First-principles data

Within r²SCAN, SrZnSn3 in I4mm is found to have an average interband ε₂ between 800 and 2500 nm of 16.
YMnC2 in P63/mmc was studied in r²SCAN, where its average interband ε₂ between 800 and 2500 nm equals 14.
Within r²SCAN, NiPd in R-3m is found to have an average interband ε₂ between 800 and 2500 nm of 44.
Within r²SCAN, Pd8Sn2Bi in Immm is found to have an average interband ε₂ between 800 and 2500 nm of 46.
Within r²SCAN, ScIrIn2 in Cmcm is found to have an average interband ε₂ between 800 and 2500 nm of 23.
Within r²SCAN, ScZrPSe in R3m is found to have an average interband ε₂ between 800 and 2500 nm of 33.
Within r²SCAN, La6Co2Ru in C2/m is found to have an average interband ε₂ between 800 and 2500 nm of 38.
VRuAu in P4/nmm was studied in r²SCAN, where its average interband ε₂ between 800 and 2500 nm equals 61.